HSE06 predicts that a neutral missing Te atom (next to 1 Ca, 2 Pb and 3 Sr) in PbCaSr$_{2}$Te$_{4}$ (P2/m) (32-atom supercell) has a calculated largest gap near E$_{F}$ of 1.290 eV and a calculated HOMO-LUMO gap of 1.290 eV.